Simulation summary

Formula; Symmetry; System; Method; Remark; Surface energy [J/m2]
BaAg6Sn2; P4/mmm; (113) surface; r2SCAN+rVV10; -; 0.9
CaAl12(210); I4/mmm, no. 139; -; r²SCAN; -; 0.9
ThB6; Pm-3m; (111) surface; r²SCAN; -; 1.4
Y2TlPb3(151); Cmmm, no. 65; -; r²SCAN; -; 0.6
MgCu2Ge2; I4/mmm; (102) surface; r²SCAN; -; 0.8
H-phase Ti2AlN(20-21); -; -; r²SCAN; -; 2.0
Zn8Ge4Si4SbP15(1-10); P1, no. 1; -; r²SCAN; may be polar; 1.0
CsCu2VSe4(010); Ama2, no. 40; -; r²SCAN; -; 0.1
Re2Fe3Al4; C2/m; (010) surface; r²SCAN; -; 2.0
beta-V2O(PO4); I4_1/amd, no. 141; (102)-oriented surface; r²SCAN; -; 1.2
Rh2HfGa; I4/mmm; (101) surface; r²SCAN; -; 2.3
La4N3F; Cmmm; (010) surface; r2SCAN+rVV10; -; 0.9
MgCuAs; Pnma; (013) surface; r2SCAN+rVV10; -; 0.9
Ag2SnSeS2(100); Cmc2_1, no. 36; -; r²SCAN; -; 0.2
Sc4HfN5(110); I4/mmm, no. 139; -; r²SCAN; -; 1.5
Ba2W2N5; P21/c; (101) surface; r²SCAN; -; 0.7
pyrochlore Lu2Zr2O7; Fd-3m; (211) surface; r²SCAN; perhaps lowered by a distortion; 1.4
Nb6RhAu(111); Pm-3, no. 200; -; PBEsol; -; 2.6
Nb3Mo3SnSi; R3; (11-23) surface; r²SCAN; -; 2.5
Mg7Ag2(10-13); P-3m1, no. 164; -; r²SCAN; -; 0.8
Ca35AuN12Te18(01-1); P1, no. 1; -; r2SCAN+rVV10; may be polar; 0.8
Ga2GeS(103); I-42d, no. 122; -; r²SCAN; -; 0.8
Ta5Mo(110); P4/mmm, no. 123; -; LDA; -; 2.8
RhIn3(001); P4_2/mnm, no. 136; -; RPBE; -; 0.6
Cu2ZnGeTe4(101); I-4, no. 82; -; r2SCAN+rVV10; -; 0.6
TiTaMo(001); C2/m, no. 12; -; r²SCAN; -; 2.6
NbRhGe(012); Pnma, no. 62; -; r2SCAN+rVV10; -; 2.5
Bi5Fe2O12(010); C2/m, no. 12; -; r²SCAN; -; 0.3
Sc3Sb; Cmcm; (010) surface; r2SCAN+rVV10; -; 1.0
SrCu2Sn2(20-1); C2/m, no. 12; -; r2SCAN+rVV10; -; 1.1
Bi(TeO3)I; P21/c; (100) surface; r2SCAN+D4; -; 0.1
3R-CuRhO2(11-20); -; -; r²SCAN; -; 1.6